First-principles data

LAK on r2SCAN geometries gives an O atom (bonded to 2 In, 1 Ga and 1 Zn; to 1 In, 1 Ga and 1 Zn without the defect; 3.98 Å from the defect) at interstitial H (charge -1; as a hydroxyl; nearest metals In at 2.6 Å, Zn at 2.6 Å, Ga at 2.7 Å, In at 2.7 Å and In at 2.7 Å) in InGaZnO4 in the amorphous phase (remark: such values missed their lab check; a learned potential made the glass; metals trap two of the electrons, and in HSE06 such forms are almost never as stable as charge +1; the sign means little, as η is near 1) a ¹⁷O quadrupolar coupling constant C_Q of -2.40 MHz.